Computed values

Task: estimate the r2SCAN+rVV10 result for a slab model of the monoclinic ZrO₂ (001) surface (P21/c, free-standing, 6 cation layers) (with 1 adsorbed NH₃ per face in a 27 Å² surface unit cell) (remark: not checked against measurements).
Answer: mean effective coordination number CN_eff for cation plane 1 from the top surface and its counterpart from the bottom surface 6.2, mean effective coordination number CN_eff for cation plane 2 from the top surface and its counterpart from the bottom surface 6.6 and mean effective coordination number CN_eff for cation plane 3 from the top surface and its counterpart from the bottom surface 6.7